Computed values

Within LAK on r²SCAN geometries, a Ga atom (bonded to 4 O; 3.69 Å from the defect) at an O vacancy (charge +2; the missing O was bonded to 1 Ga and 2 Zn; nearest metals Ga at 2.5 Å, Zn at 2.8 Å, Zn at 2.9 Å, In at 3.0 Å and Ga at 3.7 Å) in amorphous InGaZnO4 of low density (4.75 g/cm³) (remark: such values missed their lab check; a learned potential made the glass) is found to have a ⁷¹Ga quadrupole coupling C_Q (eQV_zz/h) of -19.3 MHz.